Q: What does r2SCAN meta-GGA give for trigonal Y<sub>6</sub>Ge<sub>3</sub>S<sub>14</sub> (space group P3, trigonal)?
A: The hole mass (in the ab plane) is 5.7 m_e and the hole mass (along c) is 14 m_e.

Q: What does r2SCAN+rVV10 give for Ba2TeSe2 (space group I4/mmm)?
A: The hole mass (in the ab plane) is 0.52 m_e and the hole mass (along c) is 2.1 m_e.

Task: estimate the r2SCAN+rVV10 result for C7H5Br2NO (space group P212121).
Answer: hole mass (along c) 4.9 m_e, hole mass (along a) 6.8 m_e and hole mass (along b) 10 m_e

Task: estimate the r2SCAN meta-GGA result for monoclinic La<sub>2</sub>ScGaO<sub>6</sub> (space group P2<sub>1</sub>/c, monoclinic).
Answer: hole mass (at 13° from c) 1.1 m_e, hole mass (along b) 1.8 m_e and hole mass (at 13° from the normal to the bc plane) 2.5 m_e

Task: estimate the r2SCAN+rVV10 result for CsZnNpTe3 (space group Cmcm).
Answer: hole mass (along a) 0.21 m_e, hole mass (along b) 6.4 m_e and hole mass (along c) 14 m_e

Q: What does r2SCAN meta-GGA give for InPO4·H2O (space group P-1)?
A: The hole mass (at 8° from [111]) is 3.6 m_e, the hole mass (at 17° from [01−1]) is 5.7 m_e and the hole mass (at 15° from a) is 20 m_e.

Q: What does r2SCAN+rVV10 give for monoclinic K<sub>2</sub>USnTe<sub>4</sub> (space group P2/m, monoclinic)?
A: The hole mass (along b) is 0.45 m_e, the hole mass (at 3° from a) is 2.2 m_e and the hole mass (at 3° from the normal to the ab plane) is 33 m_e.

Q: What does r2SCAN+U give for ushkovite (MgFe<sub>2</sub>(PO<sub>4</sub>)<sub>2</sub>(OH)<sub>2</sub>·8H<sub>2</sub>O)?
A: The hole mass (along [1−10]) is 1.1 m_e and the hole mass (at 19° from [110]) is 20 m_e.

Q: What does r2SCAN+U give for TlHg2UI6 (space group R-3)?
A: The hole mass (in the ab plane) is 4.2 m_e and the hole mass (along c) is 6.0 m_e.

Task: estimate the r2SCAN+rVV10 result for triclinic C<sub>15</sub>H<sub>18</sub>O<sub>2</sub> (space group P-1, triclinic).
Answer: hole mass (at 8° from a) 2.1 m_e and hole mass (at 9° from [111]) 8.7 m_e

Task: estimate the r2SCAN+rVV10 result for monoclinic Gd<sub>4</sub>Se<sub>3</sub>S<sub>4</sub> (space group C2/m, monoclinic).
Answer: hole mass (along [10−1]) 0.40 m_e, hole mass (along [101]) 0.98 m_e and hole mass (along b) 4.0 m_e

Task: estimate the r2SCAN+U result for orthorhombic Mn<sub>2</sub>O<sub>3</sub>F (space group Amm2, orthorhombic).
Answer: hole mass (along c) 0.86 m_e, hole mass (along a) 1.4 m_e and hole mass (along b) 1.6 m_e

Task: estimate the r2SCAN+rVV10 result for Ba11Nb6S28 (space group P1).
Answer: hole mass (at 3° from the normal to the bc plane) 1.4 m_e, hole mass (at 3° from c) 4.7 m_e and hole mass (at 4° from the normal to the ac plane) 13 m_e

Q: What does r2SCAN meta-GGA give for monoclinic Ba<sub>2</sub>BiO<sub>4</sub> (space group C2, monoclinic)?
A: The hole mass (along c) is 0.56 m_e and the hole mass (along b) is 0.57 m_e.

Task: estimate the r2SCAN+rVV10 result for orthorhombic BaSrZnTe<sub>3</sub> (space group Pnma, orthorhombic).
Answer: hole mass (along a) 0.94 m_e, hole mass (along c) 1.1 m_e and hole mass (along b) 1.2 m_e

Q: What does r2SCAN+rVV10 give for monoclinic TlBiBr<sub>4</sub> (space group C2/c, monoclinic)?
A: The hole mass (at 10° from the normal to the ab plane) is 0.87 m_e, the hole mass (at 10° from a) is 3.2 m_e and the hole mass (along b) is 3.8 m_e.

Task: estimate the r2SCAN+U result for monoclinic Rb<sub>2</sub>CeMnO<sub>4</sub> (space group P2/m, monoclinic).
Answer: hole mass (at 2° from [10−1]) 1.9 m_e, hole mass (along b) 8.6 m_e and hole mass (at 11° from [101]) 14 m_e

Task: estimate the r2SCAN+rVV10 result for C9H6N3O7Tb (space group P-1).
Answer: hole mass (at 20° from [01−1]) 4.5 m_e, hole mass (at 13° from [110]) 16 m_e and hole mass (at 14° from [1−1−1]) 46 m_e

Q: What does r2SCAN+rVV10 give for tetragonal BaS<sub>3</sub> (space group P-42<sub>1</sub>m, tetragonal)?
A: The hole mass (in the ab plane) is 1.6 m_e and the hole mass (along c) is 1.4 m_e.

Q: What does r2SCAN+rVV10 give for monoclinic Cs<sub>2</sub>NaVS<sub>4</sub> (space group P2<sub>1</sub>/m, monoclinic)?
A: The hole mass (along b) is 0.76 m_e, the hole mass (at 12° from [101]) is 3.0 m_e and the hole mass (at 6° from [10−1]) is 7.8 m_e.

Task: estimate the r2SCAN+rVV10 result for BaCuBr5 (space group C2/c).
Answer: hole mass (at 8° from [10−1]) 0.42 m_e, hole mass (along b) 1.6 m_e and hole mass (at 4° from [101]) 2.8 m_e

Task: estimate the r2SCAN meta-GGA result for tetragonal Rb<sub>3</sub>Nb(O<sub>2</sub>)<sub>4</sub> (space group I-42m, tetragonal).
Answer: hole mass (in the ab plane) 4.7 m_e

Task: estimate the r2SCAN meta-GGA result for tetragonal Na<sub>2</sub>CaUS<sub>4</sub> (space group I-4m2, tetragonal).
Answer: hole mass (in the ab plane) 3.2 m_e

Q: What does r2SCAN meta-GGA give for monoclinic Nd<sub>4</sub>N<sub>2</sub>Se<sub>3</sub> (space group C2/c, monoclinic)?
A: The hole mass (along b) is 0.85 m_e, the hole mass (at 22° from [101]) is 1.0 m_e and the hole mass (at 15° from [10−1]) is 2.1 m_e.